K2GeBr4 (space group C2/m, no. 12), biaxially strained by -1% in the (001) plane
functional: r2SCAN meta-GGA
maximum first-shell bond length around germanium: 2.834 angstrom
(001) out-of-plane strain: 0.732 %

ScAgSn2 (space group P4/mmm, no. 123)
functional: WC
density of states within about 0.2 eV of the Fermi energy: 0.502 states/eV per atom

Te2O3F2 (space group P-1, no. 2), biaxially strained by +2% in the (001) plane
functional: vdW-DF-cx
theoretical Eg: 3.46 eV

ordered Ba0.75Sr0.25O (space group Cmmm, no. 65)
functional: DFT (PBEsol)
remark: without LO-TO splitting
highest-frequency Γ mode without LO–TO splitting: 408 cm-1

MgHfIrGa (space group F-43m, no. 216)
functional: DD-RSH-CAM
theoretical Eg: 1.28 eV

Nb2TaRh (space group P4/mmm, no. 123)
functional: MS1
enthalpy of formation: -0.24 eV atom⁻¹

ZrPdIn2 (space group P4/mmm)
functional: DFT (PBEsol)
elastic constant C13: 105.0 GPa
elastic constant C33: 145.7 GPa
elastic constant C44: 78.07 GPa
ħω_p (directional average): 4.847 eV
unscreened plasma energy in the basal plane: 4.738 eV
c-axis Drude plasma frequency: 5.057 eV

LaPt2Al3 (space group P6/mmm, no. 191)
functional: DFT (PBEsol)
density of states within about 0.2 eV of the Fermi energy: 0.555 states/eV per atom
G_Hill: 58.81 GPa
E_Hill: 153.4 GPa
elastic constant C11: 191.7 GPa
elastic constant C12: 78.83 GPa
elastic constant C13: 100.4 GPa